Computed values

Formula  Symmetry  System  Functional  Remark  Result
B2Ba2O6Sr  C2/m, no. 12  -  GGA-PBEsol  without LO-TO splitting  highest optical phonon frequency at Γ 1219 cm⁻¹
CuS2Sr (001)  Cmcm, no. 63  9.0 Å thick layer  HSE  -  calculated minimum direct energy gap 1.548 eV
Au4Ba2Ga3Sn  P-4m2, no. 115  neutral gold vacancy defect (Vac_Au) (site 3 of 3), supercell size: 30 atoms  SOGGA11  -  DOS near E_F (about ±0.4 eV) 0.510 states/eV per atom
BaHf2O5  C2/m  Pb substituting for Ba (12-fold site), 1 in 6  MS1  -  calculated maximum gap around the Fermi energy 4.066 eV; calculated HOMO-LUMO gap 4.066 eV
Mg2N3Ta  C2/m, no. 12  -  LDA  -  calculated energy gap 1.08 eV
ZrAuInSn  Pmmm  -  r²SCAN  -  a-axis length 4.165 Å; b 4.368 Å; lattice parameter c 4.584 Å
BaYPt2P2  P-3m1  (11-20) surface, 8.2 Å film  HSE12s  doubtful: it includes the strain energy of another functional's geometry  γ_surf 1.15 J/m²
BaIrO3  C2/c  -  SevenNet-0 (machine-learned potential)  -  ΔE_f -1.60 eV atom⁻¹